First-principles data

| compound | symmetry | theory | remark | ΔH<sub>f</sub> [eV/atom] |
|---|---|---|---|---|
| triclinic Al<sub>2</sub>BeTeSe<sub>3</sub> | P1 | r2SCAN+rVV10 | - | -0.85 |
| orthorhombic Zn<sub>3</sub>SnSe<sub>2</sub>Te<sub>2</sub> | Amm2 | vdW-DF3-opt1 | - | -0.39 |
| trigonal CdScCsCl<sub>6</sub> | P312 | DFT (r2SCAN) | - | -2.09 |
| ScHfRhZn | P4mm | optB88-vdW | - | -0.63 |
| tetragonal SnGaCu | P4/nmm | PET-MAD-S 1.6 (machine-learned potential) | - | 0.03 |
| tetragonal ZnInY<sub>4</sub> | P4/mmm | SevenNet-0 (machine-learned potential) | - | -0.32 |
| rhombohedral Al<sub>2</sub>N | R-3m | HSE06+D3(BJ) | - | -0.66 |
| trigonal Mg<sub>2</sub>CdO<sub>3</sub> | P-3m1 | RPA@r2SCAN | - | -2.41 |
| cubic PbIrNb | F-43m | optB88-vdW | - | -0.06 |
| InGa2Al3As4Bi2 | Cm | DFT (PBEsol) | - | -0.14 |
| tetragonal Ga<sub>2</sub>CuPt | I-4m2 | PET-OMat-S (machine-learned potential) | - | -0.33 |
| trigonal Cd<sub>2</sub>Pd<sub>2</sub>MgBa | P-3m1 | rSCAN | doubtful: it includes the strain energy of another functional's geometry | -0.47 |
| Sn3ZnO4 | Amm2 | MACE-MPA-0 (machine-learned potential) | doubtful: it includes the strain energy of another functional's geometry | -1.32 |
| LaYTa2O8 | C2 | DFT (PBEsol) | - | -3.30 |
| orthorhombic ZnLaSi | Imma | DFT (r2SCAN) | - | -0.64 |
| orthorhombic RbPSSe<sub>2</sub> | Immm | TM | - | -0.63 |
| tetragonal PtNiCa<sub>2</sub>N | P4/mmm | optB88-vdW | - | -0.90 |
| Ag2CdSiS2Se2 | Fmm2 | DFT (PBEsol) | - | -0.39 |
| monoclinic BiVO<sub>4</sub> | C2/c | DFT-LDA | doubtful: it includes the strain energy of another functional's geometry | -2.30 |
| Ta3MoSnP3 | Amm2 | r2SCAN-L | doubtful: it includes the strain energy of another functional's geometry | -0.47 |
| cubic Cu<sub>4</sub>PtTa | F-43m | hybrid DFT (HSE06) | - | -0.18 |
| cubic Al<sub>8</sub>NiCu<sub>3</sub> | Pm-3m | DFT (r2SCAN) | - | -0.28 |
| rhombohedral Pb<sub>5</sub>SnPt<sub>6</sub> | R32 | MACE-MPA-0 (machine-learned potential) | - | -0.31 |
| rhombohedral VZrTiSe<sub>6</sub> | R3 | rVV10 | - | -0.98 |